Computed values

Within r²SCAN+rVV10, a wurtzite AlN(0001) film sandwiched between O-terminated RuO₂(100) electrodes under short-circuit conditions (8 cation planes thick, rutile RuO2 strained to fit the film, single domain, at the interface that the polarization points away from) (remark: not checked against measurements; an electrode reconstructed; an interface reacted) is found to have an interfacial separation (outermost film cations to first electrode plane) of 0.99 angstrom, a first-layer buckling of the electrode of 2.32 angstrom, an areal Bader charge density of the nearer half of the electrode of -5.07 e/nm², a Bader atomic charge averaged over the film's outermost N atoms of -1.48 e and a maximum protrusion of film nitrogen beyond the film's outermost cations of 2.44 angstrom.
Within r2SCAN meta-GGA, an O atom (bonded to 2 In and 2 Zn; 2.63 Å from the defect) at an O vacancy (charge 0; the missing O was bonded to 4 In; nearest metals In at 1.7 Å, In at 1.8 Å, In at 2.5 Å, Zn at 2.9 Å and In at 2.9 Å) in amorphous In-Zn mixed oxide with a molar In-to-Zn ratio of 1:2 (remark: such values missed their lab check; a learned potential made the glass; includes a lasting rearrangement of the glass) is found to have a ¹⁷O quadrupole coupling constant (C_Q) of 1.47 MHz and an asymmetry ηQ of the quadrupole coupling tensor of 0.71.